Simulation summary

1. Sr2IrO5 (Pna21): r2SCAN enthalpy of formation -2.07 eV per atom
2. Tb2CuO4 (Cmce): r2SCAN+U (remark: 4f moments left out) total magnetic moment per atom 0.00 Bohr magnetons per atom
3. C2NF3 (Pnma, orthorhombic): DD-r2SCANH energy by which the lowest direct gap exceeds the band gap with the DD-r2SCANH functional 0.00 eV
4. (10-10)-oriented TiMoN2 surface (P6_3/mmc, hexagonal): r2SCAN surface energy per unit area 1.28 J m-2
5. Mn2Co4RhGa8 (P4/mmm, tetragonal): r2SCAN enthalpy of formation -0.22 eV per atom
6. AgInSn2As4 (I-4): r2SCAN+rVV10 bulk modulus 60 GPa
7. Lu4Cu4Mn3FeSc4O20 (P1, triclinic): r2SCAN+U total magnetic moment per atom 0.00 Bohr magnetons per atom
8. NiGaSe2 (I-42d), double counting: fixed, bands: pbesol, kelvin: 600: PBEsol+DMFT at 600 K with a fixed double counting share of the density of states projected onto magnetic ions at the poorer gap edge in dynamical mean-field theory (0 if there is no gap or a wide band sets it) 53 %
9. Ca2MgCdAs2Cl2 (P3m1, trigonal): r2SCAN cell volume per atom 26.1 A^3/atom
10. L10 CoPt (P4/mmm, tetragonal): r2SCAN with spin-orbit coupling, self-consistent MAE per unit volume K in r2SCAN with self-consistent spin-orbit coupling 3.99 MJ/m³, E_MCA per magnetic atom (self-consistent r2SCAN+SOC) 0.665 meV
11. Bi2SiS5 (P2_1/c, monoclinic): HSE06+D3 total magnetic moment per atom 0.00 Bohr magnetons per atom
12. BaCr2ReO6 (P6322): PBEsol with spin-orbit coupling in second variation PBEsol m_orb at the site with the largest local moment -0.034 μB
13. Sc3Ni5Cu7Cd3 (P3m1, trigonal): r2SCAN+rVV10 D_calc 8.19 g cm⁻³, formation energy with respect to competing phases 7 meV atom⁻¹, cohesive energy of the solid 4.17 eV per atom, N(EF) 0.63 per eV per atom
14. Mn2Ir3B2 (Cmmm, orthorhombic): r2SCAN D_calc 13.94 g cm⁻³, cohesive energy of the solid 5.94 eV per atom, N(EF) 0.441 per eV per atom
15. GeTeSe (Cc, monoclinic): r2SCAN+rVV10 calculated band-gap energy 1.02 eV
16. Cu2Be2O5 (P1, triclinic): r2SCAN total magnetic moment per atom 0.00 Bohr magnetons per atom
17. ZnFe2Te4 (I-4, tetragonal): r2SCAN+rVV10 enthalpy of formation -0.11 eV per atom
18. YFe2RuB2 (R-3m, rhombohedral): r2SCAN calculated band-gap energy 0.00 eV
19. Na2OsVO6 (C2/m), (110) surface: r2SCAN surface energy per unit area 0.93 J m-2
20. Ni2IrO5 (C2/c): r2SCAN+U enthalpy of formation -1.02 eV per atom
21. ScInO3 (R-3, rhombohedral): derived from DFT (r2SCAN) band gap of the r2SCAN starting point for G0W0 3.90 eV
22. Zr3N (Pnma, orthorhombic), temperature: 1200: PET-MAD corrected by r2SCAN, by classical dynamics mean linear thermal expansion coefficient from 300 to 1200 K by molecular dynamics with a DFT-corrected potential 7.7 10⁻⁶/K
23. CuVO2 (C2/m, monoclinic): r2SCAN+U D_calc 5.36 g cm⁻³, formation energy with respect to competing phases 36 meV atom⁻¹
24. Ra2SiO4 (P2_13, cubic): HSE06 calculated Eg (direct) 4.82 eV